Computed values

AlN6Sc5 (No. 10) / DFT-PBEsol / formation energy per atom: -1.90 eV/atom
As2B3GaPSb (No. 8) / DFT (r2SCAN) / formation energy per atom: 0.07 eV/atom
chalcopyrite zinc tin nitride / DFT-PBEsol / formation energy per atom: -0.05 eV/atom
H6K2NaRh (No. 164) / rev-vdW-DF2 / formation energy per atom: -0.34 eV/atom
BaNb2O8Ti (No. 164) / DFT (r2SCAN) / formation energy per atom: -3.05 eV/atom
ordered In0.25Ga0.5Al0.25Sb (No. 121) / TM / formation energy per atom: -0.05 eV/atom
Rb4Br3I (Cmmm) / hybrid DFT (HSE06) / formation energy per atom: -1.87 eV/atom
Heusler Co2HfSn / MACE-MPA-0 (machine-learned potential) / formation energy per atom: -0.39 eV/atom
H6RhSc (No. 166) / DFT (r2SCAN) / formation energy per atom: -0.29 eV/atom
HLaO2 (No. 11) / DFT-PBEsol / formation energy per atom: -2.64 eV/atom
Ag2CdS2Se2Sn (No. 6) / DFT (LDA) / formation energy per atom: -0.28 eV/atom
MoTi2 (No. 139) / OFR2 (remark: doubtful: it includes the strain energy of another functional's geometry) / formation energy per atom: -0.05 eV/atom
Li2S2ScSe2Tl (No. 1) / hybrid DFT (HSE06) / formation energy per atom: -1.20 eV/atom
AgHfNbO5 (C2/c) / hybrid DFT (HSE06) / formation energy per atom: -2.61 eV/atom
H2O6P2Zr (No. 164) / rVV10 / formation energy per atom: -2.22 eV/atom
NaS2SeTl (No. 9) / DFT (r2SCAN) / formation energy per atom: -0.52 eV/atom
AgF6KSn (No. 149) / BLYP / formation energy per atom: -2.39 eV/atom
Ru6Si4Zr (No. 187) / AM05 / formation energy per atom: -0.61 eV/atom
AlI4Y (No. 12) / r2SCAN+rVV10 / formation energy per atom: -1.30 eV/atom
F6NiTa (No. 225) / DFT (r2SCAN) / formation energy per atom: -2.83 eV/atom
C2NbTi (No. 25) / RPA@r2SCAN / formation energy per atom: -0.17 eV/atom
ordered PtSn0.75Si0.25S (No. 1) / LAK (remark: doubtful: it includes the strain energy of another functional's geometry) / formation energy per atom: -0.63 eV/atom
MgSbSe2I (C2/m) / vdW-DF / formation energy per atom: -0.87 eV/atom
ZrTiNbN3 (P312) / mBEEF / formation energy per atom: -1.31 eV/atom
Hg2Cu3S3Te2 (R3m) / DFT-PBEsol / formation energy per atom: -0.09 eV/atom
Ag2InTi (No. 216) / hybrid DFT (HSE06) (remark: doubtful: it includes the strain energy of another functional's geometry) / formation energy per atom: 0.05 eV/atom
Cr7V (No. 200) / DFT-PBEsol / formation energy per atom: 0.08 eV/atom
LaNiSc2 (No. 123) / DFT (r2SCAN) / formation energy per atom: -0.19 eV/atom
Pt3Ti2 (No. 12) / AM05 (remark: doubtful: it includes the strain energy of another functional's geometry) / formation energy per atom: -0.90 eV/atom
AsCa3Na3Sb2 (No. 189) / PBEsol+D3(BJ) / formation energy per atom: -0.85 eV/atom
Ir2LaZn2 (No. 139) / r2SCAN+SOC / formation energy per atom: -0.43 eV/atom
ordered In0.375Ga0.625As (No. 156) / DFT-PBEsol / formation energy per atom: -0.23 eV/atom